Simulation summary

[r2SCAN+rVV10] Ba₂ZnAs₂ (Ibam): density = 5.39 g/cm³, energy above competing phases = -57 meV/atom, cohesive energy = 3.62 eV/atom
[DFT-r2SCAN] NaAlSe₂ (I4/mcm), (110) face: ionization energy = 4.40 eV
[G₀W₀@r2SCAN] Sr4GaSi3 (Pmm2): lifetime of electrons at 2 eV by G0W0 = 4.2 fs, inelastic mean free path of electrons at 2 eV by G0W0 = 1.77 nm, inelastic mean free path of electrons at 5 eV by G0W0 = 0.7 nm, lifetime of holes at 2 eV by G0W0 = 3.2 fs, inelastic mean free path of holes at 2 eV by G0W0 = 1.0 nm
[r2SCAN, of the electrons alone, at long wavelengths] Al₅Sb₃Te₃ (Cm): birefringence = 0.036, refractive index = 2.969
[r2SCAN+rVV10] SbAs₃Se₆ (P1̄), temperature: 300: lattice thermal conductivity in its best direction at 300 K by the Boltzmann equation in r2SCAN = 2.70 W/(m K), mean lattice thermal conductivity with one isotope of each element at 300 K by the Boltzmann equation in r2SCAN = 1.68 W/(m K), share of the heat-carrying phonons' scattering that is by four-phonon collisions at 300 K by the Boltzmann equation in r2SCAN = 8.0 %, free path beyond which half of the heat is carried at 300 K by the Boltzmann equation in r2SCAN = 22.2 nm, lattice thermal conductivity along a at 300 K by the Boltzmann equation in r2SCAN = 1.60 W/(m K), lattice thermal conductivity along b at 300 K by the Boltzmann equation in r2SCAN = 0.67 W/(m K)
[strained cells' stresses (r2SCAN)] Zn₅Se₄S (I4̄), temperature: 900, bands: hse06, carriers: holes, doping: 19: longitudinal modulus, as AMSET was given it = 109 GPa
[HSEsol, of the electrons alone, at long wavelengths] Rb2SnO2 (P212121): birefringence = 0.031, refractive index = 1.867
[r2SCAN+rVV10] Li₂BaTe₂ (P3̄m1): computed Kane energy of the transition across the least direct gap = 1.50 eV